At the r²SCAN+rVV10 shifted to the HSE06 gap level, Tl3La2PuTe6 (space group C2/m) shows a computed excess of the optical onset over the energy gap of 0.17 eV, an absorption threshold for vertical transitions at α = 10 μm⁻¹ of 2.83 eV, an α at 589 nm (direct transitions only) of 2.8 per μm and a theoretical maximum power conversion efficiency of a 0.5 μm thick solar cell from direct absorption of 25.6 %.
According to r²SCAN shifted to the HSE06 gap with spin–orbit coupling, Bi2TeS2 (space group R-3m) has a computed excess of the optical onset over the energy gap of 0.05 eV, an absorption threshold for vertical transitions at α = 10 μm⁻¹ of 1.25 eV, an α at 589 nm (direct transitions only) of 56 per μm and a theoretical maximum power conversion efficiency of a 0.5 μm thick solar cell from direct absorption of 22.4 %.
According to r²SCAN+rVV10 shifted to the HSE06 gap, WMo2Te6 (space group P3m1) has a computed excess of the optical onset over the energy gap of 0.21 eV, an absorption threshold for vertical transitions at α = 10 μm⁻¹ of 1.57 eV, an α at 589 nm (direct transitions only) of 27 per μm and a theoretical maximum power conversion efficiency of a 0.5 μm thick solar cell from direct absorption of 28.0 %.
At the r²SCAN shifted to the HSE06 gap level, Cu4Sn7S16 (space group R3m) shows a computed excess of the optical onset over the energy gap of 0.18 eV, an absorption threshold for vertical transitions at α = 10 μm⁻¹ of 0.99 eV, an α at 589 nm (direct transitions only) of 11 per μm and a theoretical maximum power conversion efficiency of a 0.5 μm thick solar cell from direct absorption of 21.6 %.